DFT results

LDA predicts that Pb<sub>8</sub>SeTe<sub>7</sub> in C2/m, monoclinic (+0.8% uniaxial strain along [010]) has a hole effective mass (harmonic mean over directions) of 0.076 m_e, an energy difference ΔE with respect to the unstrained lattice of 0.358 meV/atom and an axial stress under uniaxial loading (tensile positive) of 0.456 GPa.

r2SCAN predicts that Ba<sub>2</sub>SrTi<sub>3</sub>O<sub>9</sub> in P4mm, tetragonal has a hole effective mass (harmonic mean over directions) of 1.255 m_e.

PBE predicts that Pb4Sn2P2O13 in Imm2 has a hole effective mass (harmonic mean over directions) of 0.866 m_e.

PBEsol gives defect chalcopyrite CdGa<sub>2</sub>Te<sub>4</sub> (-2% biaxial strain in the (100) plane) a hole effective mass (harmonic mean over directions) of 0.184 m_e, an energy difference ΔE with respect to the unstrained lattice of 4.444 meV/atom and an average in-plane stress (σ<sub>xx</sub> + σ<sub>yy</sub>)/2 (tensile > 0) of -1.108 GPa.

LDA predicts that In<sub>4</sub>GaP<sub>5</sub> in Cm, monoclinic (+3% biaxial strain in the (010) plane, other dimensions held) (remark: doubtful: the gap is so narrow that the bands may be inverted) has a hole effective mass (harmonic mean over directions) of 0.068 m_e.

PBEsol gives KLaHfTiO<sub>6</sub> in F-43m, cubic (remark: doubtful) a hole effective mass (harmonic mean over directions) of 1.277 m_e.

PBEsol gives Pb<sub>3</sub>SnTi<sub>2</sub>O<sub>9</sub> in Cm, monoclinic a hole effective mass (harmonic mean over directions) of 0.605 m_e.

mBJ gives Ga<sub>2</sub>AlN<sub>3</sub> in P6<sub>3</sub>mc, hexagonal a hole effective mass (harmonic mean over directions) of 0.700 m_e.

PBE predicts that a sheet of Ge2SSe has a hole effective mass (harmonic mean over directions) of 0.124 m_e.

r2SCAN gives Cd3ZnS4 in Pm (on the lattice of Cd3ZnSe4) a hole effective mass (harmonic mean over directions) of 0.425 m_e.

PBEsol gives InGa<sub>2</sub>B<sub>2</sub>N<sub>5</sub> in I-4m2, tetragonal a hole effective mass (harmonic mean over directions) of 0.462 m_e, an arithmetic mean of the Voigt and Reuss shear moduli of 128.9 GPa, a VRH-averaged elastic modulus E of 325.3 GPa, an elastic stiffness constant C<sub>11</sub> of 426.4 GPa and an elastic stiffness constant C<sub>12</sub> of 68.09 GPa.

PBEsol gives In2Ga2P3As in R3m (remark: doubtful: the gap is so narrow that the bands may be inverted) a hole effective mass (harmonic mean over directions) of 0.091 m_e.